Calculated properties

Formula & System & Method & Remark & Transition level above valence band of 4H-SiC (+1/0) [eV] \\
\hline
complex of added oxygen and a trivalent carbon center (back-bonded to three Si) near the interface in SiO2-covered polar-face 4H-SiC & 1.0 Å from the SiO2/4H-SiC(000-1) C-face interface (interface 2), on the 4H-SiC side & HSE06 & one site in one model; a lower structure may be missing; this method missed its lab check & 0.60 \\